YPd2Zn5 in Immm; r2SCAN; nearest-neighbour Pd–Zn distance: 2.50 Å; nearest-neighbour Y–Pd distance: 3.04 Å
SnLa6P2Te3 in C2/m; r2SCAN+rVV10; average Bader charge of La: 1.58 e; average Bader charge of Sn: -1.75 e; average Bader charge of P: -1.86 e; average Bader charge of Te: -1.34 e
Al2RhMg in Cmcm; r2SCAN; average Bader charge of Mg: 1.58 e; average Bader charge of Rh: -3.90 e; average Bader charge of Al: 1.16 e
SnPbO4 in Cmmm; r2SCAN; calculated minimum direct energy gap: 0.24 eV; calculated fundamental gap including spin–orbit effects: 0.27 eV
GaCuPtRh in F-43m; r2SCAN; reflectivity for light of wavelength 450 nm: 50 %; reflectivity for light of wavelength 550 nm: 56 %; reflectivity for light of wavelength 633 nm: 56 %; reflectivity for light of wavelength 650 nm: 54 %
SnIn2PdBa in I4mm; r2SCAN; imaginary dielectric function ε2 (interband only) at 3 eV: 11; imaginary dielectric function ε2 (interband only) at 5 eV: 5.7
Al2PtPd5 in Pbam; r2SCAN; imaginary dielectric function ε2 (interband only) at 3 eV: 14; imaginary dielectric function ε2 (interband only) at 5 eV: 5.3
PtIrTi6 in Pm-3, 193Ir Mössbauer parameters; r2SCAN; isomeric shift of iridium referred to Ir metal: 1.96 mm/s
ScPd3S4 in Pm-3n; r2SCAN; reflectivity for light of wavelength 450 nm: 47 %; reflectivity for light of wavelength 550 nm: 43 %; reflectivity for light of wavelength 633 nm: 40 %; reflectivity for light of wavelength 650 nm: 39 %
Ni2Zr3Sc2 in C2/m; r2SCAN; average Bader charge of Sc: 1.33 e; average Bader charge of Zr: 0.50 e; average Bader charge of Ni: -2.08 e
CaGe2P2 in P42mc; r2SCAN; nearest-neighbour Ge–P distance: 2.30 Å; nearest-neighbour Ca–P distance: 3.08 Å
PtNiCo4 in Pmmm; r2SCAN; imaginary dielectric function ε2 (interband only) at 0.5 eV: 104; imaginary dielectric function ε2 (interband only) at 0.75 eV: 64; imaginary dielectric function ε2 (interband only) at 1 eV: 46; imaginary dielectric function ε2 (interband only) at 1.25 eV: 35; imaginary dielectric function ε2 (interband only) at 1.5 eV: 28; imaginary dielectric function ε2 (interband only) at 2 eV: 21
NaCeAu2P2 in P-3m1; r2SCAN; calculated fundamental gap including spin–orbit effects: 0.00 eV
CaCuScSe3 in P21/m; r2SCAN; shear modulus: 28.5 GPa; Young's modulus of elasticity: 73.4 GPa; Poisson's coefficient ν: 0.29; D_calc: 4.83 g/cc; bulk modulus: 56.9 GPa; Ranganathan–Ostoja-Starzewski anisotropy index: 1.4
Sn2InAg2 in P-1; r2SCAN; average QTAIM atomic volume of Ag: 21.0 Å3; average QTAIM atomic volume of In: 22.6 Å3; average QTAIM atomic volume of Sn: 26.8 Å3
Bi4Ga4CdS in R3m; r2SCAN+rVV10; real part of the dielectric constant at a wavelength of 633 nm: 6.5; ε″(633 nm): 15
RuLiO4 in Cmcm; HSE06; magnitude of the largest Ru magnetic moment within atomic spheres: 0.39 μB; magnitude of the largest O magnetic moment within atomic spheres: 0.11 μB
Pt2Co3V3 in Pmmm; r2SCAN; D(EF): 0.76 per eV per atom
NbTiSi2Sb2 in P4mm; r2SCAN; volume: 18.1 Å³/atom
bulk Janus 2H-molybdenum sulfide selenide; r2SCAN+rVV10; K/G: 1.45; vl: 4.20 km/s; transverse elastic wave velocity vt: 2.52 km/s; average sound velocity: 2.78 km/s; Debye temperature TD: 309 K; minimum lattice thermal conductivity κ_min: 0.71 W m-1 K-1
Mo2La5O12 in P1; r2SCAN+U; average QTAIM atomic volume of La: 19.0 Å3; average QTAIM atomic volume of Mo: 10.1 Å3; average QTAIM atomic volume of O: 15.0 Å3
CrScS3 in R-3; r2SCAN; formation energy per atom: -1.56 eV per atom
HgLiNa2F6 in P1; r2SCAN; electron DOS effective mass: 16 m₀; 300 K effective density of conduction-band states NC: 1.6e+21 cm⁻³; energy distance to the next-lowest conduction band with the same spin orientation: 4.14 eV; energy of the opposite-spin conduction band minimum above the CBM: 3.70 eV; mh*: 4.7 m₀; m*_DOS,h: 3.2 m₀
Ga4IrRh2Ru in R-3m; r2SCAN; imaginary dielectric function ε2 (interband only) at 3 eV: 11; imaginary dielectric function ε2 (interband only) at 5 eV: 5.3